| crystal | symmetry | functional | heat of formation [eV per atom] |
|---|---|---|---|
| Tl2MoSe4 (thallium molybdenum selenide) | I-42m | r²SCAN | -0.48 |